DFT results

With HSE06 hybrid DFT, we obtain for BaCdSe2 in P63/mmc a density of 5.881 g/cm³, a mean distance to the nearest neighbour of 2.991 Å, a lattice constant a of 4.321 Å, a lattice constant c of 14.24 Å and a mean distance from the Cd site to its 6 nearest neighbours of 2.909 Å.
With r2SCAN meta-GGA, we obtain for Zr₄FeNi in I422 a density of 7.146 g/cm³, a mean distance to the nearest neighbour of 2.718 Å, a mean distance from Ni to its 10 nearest neighbours of 2.732 Å and a mean distance from Fe to its 10 nearest neighbours of 2.732 Å.
Calculations on RuBiSe in P2₁/c with r2SCAN meta-GGA yield a density of 10.15 g/cm³, a mean distance to the nearest neighbour of 2.535 Å, a lattice constant a of 6.549 Å, a lattice constant b of 6.445 Å, a lattice constant c of 6.567 Å and a β of the conventional cell of 113.3 °.
Calculations on Ag2CdGeCl6 in R3 with r2SCAN meta-GGA yield a density of 4.195 g/cm³, a mean distance to the nearest neighbour of 2.616 Å, a lattice constant a of 6.798 Å, a lattice constant c of 18.20 Å and a mean distance from the Cd site to its 6 nearest neighbours of 2.645 Å.
With r2SCAN meta-GGA, we obtain for RbZnScBr₆ in P312 a density of 3.593 g/cm³, a mean distance to the nearest neighbour of 2.721 Å, a lattice constant a of 6.827 Å, a lattice constant c of 7.731 Å and a mean distance from the Sc site to its 6 nearest neighbours of 2.656 Å.
As measured, unstrained MgV2O4 (magnesiocoulsonite, spinel, Fd-3m) has a density of 4.31 g/cm³ (natural mineral). With r2SCAN meta-GGA, we obtain for spinel MgV₂O₄ (+2% biaxial strain parallel to (001)) (remark: not the ground state) a density of 4.278 g/cm³, a mean distance to the nearest neighbour of 1.975 Å, a shortest distance from Mg to its first shell of neighbours of 1.963 Å, a longest distance from Mg to its first shell of neighbours of 1.963 Å and a strain normal to the (001) plane of -3.928 %.
With r2SCAN meta-GGA, we obtain for B₇AlN₄P₄ in P3m1 a density of 3.108 g/cm³, a mean distance to the nearest neighbour of 1.708 Å, a lattice constant a of 2.974 Å and a lattice constant c of 19.71 Å.
Calculations on Ba₃Pb₂SnS₆ in C2 with HSE06 hybrid DFT yield a density of 5.241 g/cm³, a mean distance to the nearest neighbour of 2.877 Å, a lattice constant a of 7.606 Å, a lattice constant b of 13.28 Å, a lattice constant c of 7.558 Å and a β of the conventional cell of 109.2 °.
With r2SCAN meta-GGA, we obtain for Cu₂ScGaS₄ in I4̄ a density of 3.894 g/cm³, a mean distance to the nearest neighbour of 2.317 Å, a lattice constant a of 5.358 Å, a lattice constant c of 10.99 Å and a mean distance from the Sc site to its 4 nearest neighbours of 2.454 Å.
With r2SCAN meta-GGA, we obtain for In3B4P6As in R3m a density of 4.398 g/cm³, a mean distance to the nearest neighbour of 2.119 Å, a lattice constant a of 3.617 Å, a lattice constant c of 64.84 Å and a mean distance from the B site to its 4 nearest neighbours of 2.122 Å.
With r2SCAN meta-GGA, we obtain for Sn₃SbO₄F₃ in R3 a density of 5.047 g/cm³, a mean distance to the nearest neighbour of 2.009 Å, a lattice constant a of 13.19 Å, a lattice constant c of 3.925 Å and a mean distance from the Sb site to its 4 nearest neighbours of 1.923 Å.
With HSE06 hybrid DFT, we obtain for Li₂InAlSe₂S₂ in C2 a density of 3.462 g/cm³, a mean distance to the nearest neighbour of 2.367 Å, a lattice constant a of 12.97 Å, a lattice constant b of 5.556 Å, a lattice constant c of 5.540 Å and a β of the conventional cell of 114.8 °.
Calculations on Hf₂VCN₂ in Cm with DFT (PBEsol) yield a density of 11.27 g/cm³, a mean distance to the nearest neighbour of 2.142 Å, a lattice constant a of 7.629 Å, a lattice constant b of 3.027 Å, a lattice constant c of 5.901 Å and a β of the conventional cell of 104.3 °.
Calculations on Au₃VSe₄ in P4̄3m (+1.5% biaxial strain parallel to (110)) with HSE06 hybrid DFT yield a density of 7.040 g/cm³, a mean distance to the nearest neighbour of 2.452 Å, a shortest distance from Se to its first shell of neighbours of 2.382 Å, a longest distance from Se to its first shell of neighbours of 2.572 Å and a strain normal to the (110) plane of -1.306 %.
With r²SCAN+rVV10, we obtain for Pb3Zn2Te5 in R3m a density of 7.078 g/cm³, a mean distance to the nearest neighbour of 2.816 Å, a lattice constant a of 4.434 Å, a lattice constant c of 57.48 Å and a mean distance from the Te site to its first shell of neighbours of 2.789 Å.
Calculations on PbMg₄SeTe₄ in I4/mmm with r2SCAN meta-GGA yield a density of 5.494 g/cm³, a mean distance to the nearest neighbour of 2.930 Å, a lattice constant a of 4.246 Å, a lattice constant c of 29.96 Å and a mean distance from the Mg site to its 6 nearest neighbours of 2.993 Å.